Simulation summary

r²SCAN+rVV10 predicts that the (101) surface of LiMg2SbP (P21) has a specific surface energy of 0.61 J m⁻².